B3LYP-D4/C-PCM with no outer waters predicts that the uncharged aqueous species [Pd(CH2N5)(CH3N5)(OH)(H2O)] (square planar, singlet, ligand bound by 2 ring N, protonated at ring N; ligand, in any protonation state: 5-aminotetrazolate) has a highest vibrational wavenumber in the harmonic approximation of 3767 cm-1.